First-principles data

Formula  Symmetry  Case  Method  Remark  Result
rhombohedral Ti4Ni3 intermetallic  R-3, rhombohedral  Mn_Ti defect (site 1 of 3), 1 out of 16  HSE06 hybrid DFT  -  near-Fermi-level density of states (DOS, window half-width ≈ 0.4 eV) 0.650 states/eV per atom
Cs2AgBiCl6  I4/m  -  DFT (PBEsol)  -  a-axis lattice constant 7.533 Å; c-axis lattice parameter 10.71 Å; density 4.345 g/cc; mean NN distance 2.851 Å; minimum interatomic distance 2.644 Å
rhombohedral CaAg2Ga intermetallic  R-3m, rhombohedral  (10-10) surface, film thickness 7.8 Å  HSE06 hybrid DFT  -  work function φ 3.55 eV
orthorhombic MnFe11Pt2Pd2 intermetallic  Amm2, orthorhombic  Vac_Fe^0 defect (site 5 of 7), 32-atom host supercell  r2SCAN meta-GGA  -  near-Fermi-level density of states (DOS, window half-width ≈ 0.4 eV) 0.714 states/eV per atom; spin polarization P close to the Fermi level -61.42 %; total spin moment m_s of the cell 71.2 μB; highest spin moment of any atom 3.776 μB
Cd2Zn4S2TeSe3  Cm  -  r2SCANh  -  computed E_gap 1.80 eV
Mg5Pt2  P-1  neutral Mg vacancy (next to 5 Mg and 3 Pt), 28-atom cell  DFT (PBEsol)  -  near-Fermi-level density of states (DOS, window half-width ≈ 0.4 eV) 0.362 states/eV per atom
triclinic copper tantalum oxide (Cu3Ta2O8)  P-1, triclinic  -  DFT (PBEsol)  not the ground state  near-Fermi-level density of states (DOS, window half-width ≈ 0.4 eV) 0.277 states/eV per atom; spin polarization P close to the Fermi level -7.68 %; Hill-averaged shear modulus G_H 50.55 GPa; Young's modulus (Voigt–Reuss–Hill average) 132.6 GPa; highest Γ-point phonon frequency of the simulation cell 785.9 1/cm; highest spin moment of any atom 0.577 μB
monoclinic Ag3Ni3TeO8  C2/m, monoclinic  Vac_Ag^0 defect (site 2 of 2), 30-atom host supercell  r2SCAN+rVV10  doubtful: the average over energy may be far from the value at the Fermi level itself, and can even change the other way  spin polarization P close to the Fermi level 88.75 %
SnSi3  P3m1  Ge substituting for Sn (site 2 of 2), 1 in 8  HSE06 hybrid DFT  -  substitutional energy -0.43 eV
monoclinic Ag2SiTe3  Cc, monoclinic  -  HISS+SOC  -  conduction-band effective mass 0.14 m₀
LiNbO3-type MgSnO3  -  (11-20) surface, film thickness 7.9 Å  HSE06 hybrid DFT  -  EA 5.03 eV
orthorhombic cadmium zinc oxide (CdZn2O3)  Cmc2_1, orthorhombic  -  SCAN+rVV10  -  conduction-band effective mass 0.12 m₀
orthorhombic BaAu2GeTe4  I222, orthorhombic  -  r2SCAN+SOC  doubtful: it includes the strain energy of another functional's geometry  formation energy per atom -0.58 eV/atom
monoclinic tungsten indium oxide (WInO4)  P2_1/c, monoclinic  -  DFT (PBEsol)  -  incompressibility 182 GPa
hexagonal Pt2Zn3Sn2 intermetallic  P6_3/mmc, hexagonal  Mg_Sn defect, 1 out of 12  r2SCAN+rVV10  -  near-Fermi-level density of states (DOS, window half-width ≈ 0.4 eV) 0.277 states/eV per atom
hexagonal WC  -  Mg_W defect, 2.78% Mg doping  r2SCAN meta-GGA  -  near-Fermi-level density of states (DOS, window half-width ≈ 0.4 eV) 0.204 states/eV per atom
TiTa6Nb2  P-3m1  (11-20) surface, 9.2 Å film  r2SCAN+D3(BJ)  -  E_surf 2.86 J m-2
orthorhombic NbWMoCo5 intermetallic  Amm2, orthorhombic  Vac_Nb^0 defect, 32-atom supercell, elemental reference states  r2SCAN meta-GGA  doubtful  defect formation enthalpy ΔH_f 2.57 eV
cubic BaFeAl3 intermetallic  Pm-3m, cubic  Os_Fe defect, 1 out of 7  r2SCAN+rVV10  doubtful: it includes the strain energy of another functional's geometry  substitutional energy -1.37 eV
La2BiO2  I4/mmm  -  r2SCAN+rVV10+SOC  -  near-Fermi-level density of states (DOS, window half-width ≈ 0.4 eV) 0.182 states/eV per atom
tetragonal titanium ruthenium nickel antimonide (Ti2RuNiSb2)  I-42d, tetragonal  (110) surface, film thickness 8.5 Å  DFT (PBEsol)  -  E_surf 1.79 J m-2
orthorhombic Se  P2_12_12_1, orthorhombic  Li_i^0 defect, 32-atom host supercell  r2SCAN+D3(BJ)  -  displacement d_max of the most displaced host atom 1.513 Å
monoclinic cobalt germanide (Co7Ge3)  C2/m, monoclinic  -  DFT (PBEsol)  -  incompressibility 218 GPa
TaMo2C2  P4/mbm  -  TM  -  near-Fermi-level density of states (DOS, window half-width ≈ 0.4 eV) 0.569 states/eV per atom